Computed values

PET-OMat-S (machine-learned potential) run on rhombohedral S3SbTl3 in R3m, no. 160 finished: formation energy per atom = -0.35 eV atom⁻¹
PET-OMAD-S (machine-learned potential) run on tetragonal LiMgRbTe2 in I-4m2, no. 119 finished: bulk elastic modulus = 19 GPa
MACE-MPA-0 (machine-learned potential) run on tetragonal BeN2Pb in I-42d, no. 122 finished: lowest zone-center optical phonon frequency (negative if imaginary) = 100.2 1/cm
WC run on cubic perovskite BaNbO3 in Pm-3m finished: density of states within about 0.2 eV of the Fermi energy = 0.242 states/eV per atom
BLYP run on cubic Al3As4In in P-43m, no. 215 finished: lowest zone-center optical phonon frequency (negative if imaginary) = 76.69 1/cm, birefringence (ne − no) = 0.000
mBEEF run on tetragonal HfYZn4 in P4/mmm, no. 123 finished: calculated band-gap energy = 0.00 eV
HSEsol run on NbRuRhCu in Pmmm finished: calculated band-gap energy = 0.00 eV
DD-r2SCANH run on cubic F6MoNaTl2 in Fm-3m, no. 225, (111) plane strained biaxially by +1% finished: calculated band-gap energy = 4.56 eV
mBJ run on trigonal LiNaSe2Zn in P3m1, no. 156 finished: effective mass of electrons = 0.24 m_e
optPBE-vdW run on Mg4ZnS3Se2 in R3m, -0.5% biaxial strain in the (0001) plane finished: average volume per atom = 23.8 Å^3/atom
GGA-PBEsol run on InAlGa2P4 in Amm2, on the lattice of InAlGa2As4 finished: lowest zone-center optical phonon frequency (negative if imaginary) = 70.60 1/cm
HISS run on rhombohedral BrGeSr in R-3m, no. 166 finished: average volume per atom = 32.1 Å^3/atom
HSEsol run on orthorhombic Ir3Mg in Imm2, no. 44, (001) plane strained biaxially by -2.25% finished: density of states within about 0.2 eV of the Fermi energy = 0.327 states/eV per atom, mean Fermi velocity ⟨vF⟩ = 7.601 10⁵ m/s, strain energy = 27.54 meV atom⁻¹, average in-plane stress (σxx + σyy)/2 (tensile > 0) = -14.57 GPa
rVV10 run on trigonal S4Se6Sn4Ti in P3m1, no. 156, (0001) plane strained biaxially by +1.5% (remark: without LO-TO splitting) finished: highest-frequency Γ mode without LO–TO splitting = 297 1/cm
EV93 run on orthorhombic BeBr3Cs in Cmc21, no. 36 finished: direction-averaged hole mass mh (harmonic mean) = 1.918 m_e
r²SCAN run on tetragonal LiMgN in P42/mmc, no. 131 finished: average volume per atom = 11.4 Å^3/atom